Calculated properties

compound & symmetry & case & theory & remark & result \\
\hline
tetragonal Ca$_{2}$MgAu$_{3}$Al$_{4}$ & #115 & neutral Mg antisite on the Al site (site 2 of 3), relative to the pure elements, supercell of 30 atoms & r2SCAN+D3(BJ) & - & defect formation energy 0.21 eV \\
zeta′-Au$_{5}$Sn & - & Ga-on-Au substitution (next to 10 Au and 2 Sn), x_Ga = 5% & PBEsol & doubtful & mean density of states in a window of roughly ±0.4 eV centred on E$_{F}$ 0.251 states/eV per atom \\
orthorhombic Cs$_{3}$RbC$_{4}$O$_{4}$ & #38 & - & HSE06 & doubtful: the cell and its end members may not have kept one structure & CsCO–RbCO mixing energy (I4/mmm endmembers as reference) 4.995 meV per atom \\
Mo & - & slab cut parallel to the (001) plane, approximately 8 Å thick, with W on the outermost Mo sites & vdW-DF3-opt2 & - & vacuum work function 4.52 eV \\